DFT results

crystal, system, method, remark, result
Si vacancy plus 2 H near the interface of SiO2 on Si0.75Ge0.25(001) pseudomorphic to Si, distance from interface 1 into the Si0.75Ge0.25: 3.5 Å, r²SCAN, one site in one model; the same calculation in HSE06 missed its lab check, Fermi level position above the Si0.75Ge0.25 VBM where the stable charge state changes between 0 and -1 0.36 eV
Ge vacancy near the interface of pseudomorphic Si on Si0.75Ge0.25(001), "depth in Si0.75Ge0.25 = 7.5 Å relative to interface 1, first-shell neighbours 2×Ge, 2×Si", HSE06, one site in one model; a nearby site is lower; a lower state of another sort isn't counted; includes a wider rearrangement of the stack; this method missed its lab check, "Fermi level position above the Si0.75Ge0.25 VBM where the stable charge state changes between -1 and -2 0.76 eV; energy from the -1/-2 defect transition level up to the Si0.75Ge0.25 CBM 0.25 eV; trap energy ET − EV for the -1/-2 transition, referenced to the Si valence band 0.92 eV; EC − Et (-1/-2, Si) 0.06 eV"